First-principles data

At the LDA on r²SCAN+rVV10 geometries level, a slab model of the tetragonal Hf0.5Zr0.5O2 (100) surface (P42/nmc, free-standing, 8 cation layers) (Miller indices referred to a 3.6 × 3.6 × 5.2 Å cell, alternating Hf and Zr planes, 1 HF adsorbed per 37 Å² cell on each surface) (remark: not checked against measurements; it may have no barrier to the lower form; only metastable) shows a surface energy (mean of both faces, relative to the crystal and free HF at 0 K) of 0.51 J/m² and a formation energy relative to monoclinic P21/c bulk and gas-phase HF at 0 K of 231.8 meV per cation.